First-principles data

We ran r2SCAN on Ba3ScIr2O9 (P-3m1, trigonal) and found that its lattice constant a is 5.752 Å and its lattice constant c is 7.041 Å.
When Be12Au (I4/mmm, tetragonal) is calculated with r2SCAN, the lattice constant a is 7.317 Å and the lattice constant c is 4.267 Å.
We ran r2SCAN on a Zn-on-Ag substitution (next to 5 Ag and 7 Au) in Au7Ag5 (C2/m, monoclinic) (1 out of 15) and found that its lattice constant a is 5.027 Å, its lattice constant b is 8.721 Å, its lattice constant c is 9.627 Å, its mean distance from the doped site to its 12 nearest neighbours is 2.873 Å and its change in volume per atom is -0.410 %.
We ran r²SCAN+D3(BJ) on HfSnS4 (P-3m1, trigonal) and found that its lattice constant a is 3.639 Å and its lattice constant c is 23.62 Å.
When Cu5Sn (F-43m, cubic) is calculated with r2SCAN, the lattice constant a is 6.850 Å.
We ran r²SCAN+D3(BJ) on Hf2Se3Te (Cm, monoclinic) and found that its lattice constant a is 14.40 Å, its lattice constant b is 3.810 Å and its lattice constant c is 13.18 Å.
We ran HSE06 on a Hf-on-Al substitution in copper aluminum telluride (I-42d, tetragonal) (dopant: Hf, 25%) and found that its lattice constant a is 6.089 Å, its lattice constant c is 12.30 Å, its mean distance from the doped site to its 4 nearest neighbours is 2.778 Å and its change in volume per atom is 3.026 %.
When substitutional Nb in fcc nickel (1 out of 27) is calculated with r2SCAN, the lattice constant a is 3.505 Å, the mean distance from the doped site to its 12 nearest neighbours is 2.504 Å and the change in volume per atom is 2.526 %.